With PET-OMAD-S (machine-learned potential), we obtain for AlGa5N3As3 in P31m an incompressibility of 95 GPa. Calculations on a neutral Pd vacancy in Pd2Ni in I4/mmm (27-atom cell) with r2SCAN (remark: doubtful: the cells may be in different spin or electronic states, so their differences needn't come from the stated change) yield a N(E) within ~0.4 eV of E_F of 0.823 states/eV per atom, a spin polarization around the Fermi energy of -55.70 % and a largest local spin magnetic moment μ_spin of 1.181 μ_B. Calculations on a neutral In vacancy (site 1 of 2) in Al2In3N5 in R-3m (40-atom supercell) with DD-r2SCANH yield a calculated largest E_g near the Fermi energy of 1.361 eV and a calculated E_LUMO − E_HOMO of 0.000 eV. Experiment gives Al0.40In0.60N (alloy, P63mc) an optical gap of 2.3 eV (film, 298 K, apparent gap, high residual carrier concentration, optical transmittance). Calculations on a (100)-oriented film of CuAuRb2Te2 (slab thickness of about 8 Å, indexed in the ordered cell, Rb atoms nearest the surface replaced with Cs) with PBEsol+SOC yield an electron affinity χ of 1.96 eV. Calculations on a neutral Pt-on-Cu antisite in PtPd4Cu4 in I4/mmm (27-atom cell, from the pure elements) with r2SCAN yield an E_f of 0.10 eV. With PBEsol, we obtain for WCuO4 in P2_1/c (remark: not the ground state) a total magnetic moment per atom of 0.15 μ_B/atom. Calculations on a neutral Ga vacancy in AlGaIn2N4 in P-42m (32-atom supercell, referenced to the pure elements) with PET-OMat-S (machine-learned potential) yield an E_f of 6.91 eV. Calculations on the Ni3Si4 (11-20) surface in R-3m (9.0 Å thick film) with SevenNet-l3i5 (machine-learned potential) yield a surface energy of 1.44 J m⁻². Calculations on a neutral Cs interstitial in AlHgCsF6 in P312 (27-atom supercell, referenced to the pure elements) with r2SCAN yield an E_f of -2.13 eV. With MACE-MPA-0 (machine-learned potential), we obtain for a neutral Sr vacancy (16-fold site) in GaZnSr in Imm2 (24-atom supercell, referenced to the pure elements) an E_f of 2.04 eV. With PET-OMat-S (machine-learned potential), we obtain for the (100) surface of TiNb3C2N2 in I4/mmm (4.4 Å film) a surface energy of 1.18 J m⁻². Calculations on Co7Al11Ge in P-1 (far pair) with r2SCAN yield a shortest Ge···Ge pair distance d_min of 3.720 Å. Calculations on CaSrGeO4 in Cmcm with rigid-ion Morse (force field) yield an incompressibility of 144 GPa. Calculations on Ca incorporated on the Fe sublattice (next to 4 Fe and 4 Ge) in D03 Fe3Ge (1 out of 24) with r2SCAN yield a N(E) within ~0.4 eV of E_F of 0.617 states/eV per atom, a spin polarization around the Fermi energy of -50.29 %, a total spin magnetic moment of the cell of 56.73 μ_B and a largest local spin magnetic moment μ_spin of 2.804 μ_B. With SCAN, we obtain for As substituting for C in RbC2O2 in P-1 (1 in 12) a total spin magnetic moment of the cell of 1 μ_B and a largest local spin magnetic moment μ_spin of 0.147 μ_B. With r2SCAN, we obtain for the Ge4SeTe3 (010) surface in P2/c (16.5 Å thick film) an electron affinity χ of 4.05 eV. With rVV10, we obtain for a sheet of La2SnI2 in P-3m1 (2 layers) an electron affinity χ of 4.36 eV. With PBEsol, we obtain for Fe incorporated on the Ge sublattice in LiNbO3-type ZnGeO3 in R3c (1 out of 8) an energy of substitution of 2.14 eV. Calculations on Al substituting for Pt in PtIn2 in Fm-3m (1 in 8) with r2SCAN yield an a-axis length of 6.432 Å, a mean distance between the dopant and its 8 nearest neighbours of 2.853 Å and a relative change in volume per atom of 1.323 %. With r2SCAN, we obtain for Ba3AsPS8 in P3m1 a density ρ of 3.737 g/cm^3, a mean nearest-neighbour distance of 2.335 Å, an a-axis length of 6.730 Å, a lattice parameter c of 8.770 Å, an average distance from P to its 4 nearest neighbors of 2.036 Å and an average distance from As to its 4 nearest neighbors of 2.149 Å. With PBEsol, we obtain for Mg incorporated on the Zn sublattice (next to 1 Pd and 2 Zn) in Zn4Pd2Ba3 in C2/m (1 out of 12) an energy of substitution of 0.35 eV. Calculations on W incorporated on the Ta sublattice (10-fold site) in RuTa2Si2 in C2/m (1 out of 12) with r2SCAN yield an a-axis length of 9.813 Å, a unit-cell parameter b of 3.819 Å, a lattice parameter c of 9.045 Å, a mean distance between the dopant and its 10 nearest neighbours of 2.755 Å and a relative change in volume per atom of -0.512 %. With HSE06, we obtain for Zn incorporated on the Ga sublattice in GaTlO2 in C2/m (1 out of 6) a calculated largest E_g near the Fermi energy of 1.937 eV and a calculated E_LUMO − E_HOMO of 0.000 eV. Calculations on the RuWNb2O8 (010) surface in Cmmm (3.4 Å thick film) with r2SCAN+rVV10 yield a surface energy of 1.39 J m⁻².